First-principles data

We ran GLLB-SC on Ca4O3S [I-42m] (at 12 GPa) and found that its calculated band-gap energy is 7.11 eV.
We ran r²SCAN on FrCoF6 [R-3] and found that its min. optical phonon freq. at Γ (imag. as negative) is -123.4 1/cm.
When In2Al3P2Sb3 [R3m] (at 2 GPa) is calculated with AM05, the calculated band-gap energy is 0.00 eV.
We ran r²SCAN on CaPd2AsP3 [Imm2] (-1.2% biaxial strain in the (001) plane) (remark: without LO-TO splitting) and found that its highest optical phonon frequency at Γ is 519 1/cm.
We ran GFN1-xTB (tight binding) on Si3C [P-3m1] (+3% uniaxial strain along [11-20]) and found that its electronic density of states near the Fermi level (within about 0.2 eV) is 0.127 states/eV per atom, its strain energy E_s is 6.575 meV atom⁻¹ and its axial stress under uniaxial loading (tensile positive) is 4.322 GPa.
When HfMo2PtS8 [C2/m] is calculated with HSE, the calculated band-gap energy is 0.00 eV.
We ran HSE on Y2Si3Al3 [Pmmm] and found that its calculated band-gap energy is 0.00 eV.
When BaSrNb2O6 [Fm-3m] (at 10 GPa) is calculated with HISS, the electronic density of states near the Fermi level (within about 0.2 eV) is 0.191 states/eV per atom.